First-principles data

Compound & Space group & Case & Theory & Remark & Result & measured \\
\hline
MnPd$_4$Zn & P2$_1$/m, monoclinic & - & PBE & not the ground state & density of states within about 0.4 eV of the Fermi level 0.439 states/eV per atom; spin polarisation near the Fermi level 3.72 %; largest spin moment on one atom 3.894 μB & - \\
ScAl3O6 & R3 & N substituting for O (site 2 of 2), 8.33% N & r2SCAN & - & lattice constant a 4.921 Å; lattice constant c 13.30 Å; mean distance from the doped site to its 4 nearest neighbours 2.003 Å; change in volume per atom 1.359 % & - \\
GeSiO$_4$(100) surface & Cmmm, orthorhombic & 9.2 Å thick film & WC & - & ionization potential 7.8 eV & - \\
RuCoNiGe$_6$(110) surface & Imm2, orthorhombic & 6.6 Å thick film & PBEsol & - & work function 4.7 eV & - \\
Ag2CuSn & P21/m & - & PBEsol & - & lattice constant a 4.877 Å; lattice constant b 4.575 Å; lattice constant c 6.017 Å; density 9.845 g/cm³; mean distance to the nearest neighbour 2.742 Å; β of the conventional cell 90.05 ° & - \\
quartz (silica) & P3$_1$21, trigonal & (10$\bar{1}$0) face, 10.0 Å thick film & LDA & - & ionization potential 8.0 eV & SiO2 (amorphous): ionisation energy 9.4 eV \\
GdLi & Pm$\bar{3}$m, cubic & - & PBE & - & mean Fermi velocity 2.672 10⁵ m/s; largest spin moment on one atom 7.225 μB & - \\
CaGa3Si & I4mm & (100) surface, 9.0 Å film & PBE & - & surface energy 0.5 J/m² & - \\
Fe$_3$NiSi$_2$ & Amm2, orthorhombic & - & PBE & - & net moment 0.8 μB per atom & - \\
ullmannite-type PdSbS & P213 & - & PBEsol & - & calculated band gap 0.0 eV & - \\
Mg$_2$SSe & R$\bar{3}$m, rhombohedral & neutral magnesium vacancy ($\mathrm{V_{Mg}}$), 28-atom cell, chemical potentials of the pure elements & r2SCAN & doubtful: it includes the strain energy of another functional's geometry & defect formation energy 4.9 eV & - \\
Sc$_3$AlN$_4$ & I4/mmm, tetragonal & carbon incorporated on the nitrogen sublattice ($\mathrm{C_{N}}$) (next to 1 Al and 5 Sc), 1 of 16 replaced & WC & doubtful: it includes the strain energy of another functional's geometry & substitution energy 4.5 eV & - \\
GeSi2N4 & P21/m & (100) surface, 13.5 Å film & HSE06 & - & ionization potential 7.5 eV & - \\
c-boron nitride & - & - & HSE06@PBE & - & calculated band gap 5.9 eV & band gap 6.4 eV (zincblende, 300 K, indirect) \\
In$_2$Ga$_2$SSe$_3$ & P3m1, trigonal & germanium incorporated on the gallium sublattice ($\mathrm{Ge_{Ga}}$) (site 2 of 2), 1 of 8 replaced & r²SCAN+rVV10 & doubtful: the moment doesn't fit the electron count, so bands are partly filled on this k-mesh & net spin moment of the cell 0.577 μB; largest spin moment on one atom 0.093 μB & - \\
Sr$_4$SeS$_3$ & Pm$\bar{3}$m, cubic & - & PET-OMat-S+D3(BJ) (machine-learned potential) & - & volume 28 Å³ per atom & - \\
PdPt3 & Pm-3m & - & PBEsol & - & volume 15 Å³ per atom & - \\
Pt$_2$CuAl$_2$ & P3m1, trigonal & ruthenium incorporated on the platinum sublattice ($\mathrm{Ru_{Pt}}$) (next to 5 Al, 3 Cu and 3 Pt), 1 of 12 replaced & PBE & - & density of states within about 0.4 eV of the Fermi level 0.441 states/eV per atom & - \\
AlIn5P6 & P31m & - & PBE & - & mean electron mass 0.08 electron masses & - \\
Zn5S3SeTe & Imm2 & - & PET-MAD-S 1.6+D3(BJ) (machine-learned potential) & - & shear modulus (Hill average) 31.52 GPa; Young's modulus (Hill average) 81.96 GPa & - \\
ScCl$_3$ (scandium chloride) & R$\bar{3}$, rhombohedral & nanosheet, 1L & GLLB-SC & - & mean electron mass 1.98 electron masses & - \\
3R-copper indium oxide(11$\bar{2}$0) surface & - & 6.7 Å thick film & CHGNet 0.3.0 (machine-learned potential) & - & surface energy 0.5 J/m² & - \\
W$_4$S$_3$Se$_5$ & P3m1, trigonal & nitrogen incorporated on the sulfur sublattice ($\mathrm{N_{S}}$) (site 2 of 3), 1 of 9 replaced & PET-OMAD-S+D3(BJ) (machine-learned potential) & - & substitution energy 1.6 eV & - \\
hexagonal gallium phosphide(10$\bar{1}$0) surface & - & 6.6 Å thick film & PBE & - & electron affinity 3.9 eV & GaP (F-43m): electron affinity 4 eV (300 K) \\